| formula | space group | theory | atomic volume [Å³/atom] |
|---|---|---|---|
| Au3LaAs2 | C2/m | PET-OMAD-S (machine-learned potential) | 21 |
| RuCrNb2 | Fm-3m | DFT (PBEsol) | 15 |